optB86b-vdW predicts that tetragonal Ru₂Al₃ (001) (I4/mmm) (14.3 Å slab) (remark: doubtful: it includes the strain energy of another functional's geometry) has a surface formation energy of 1.5 J/m².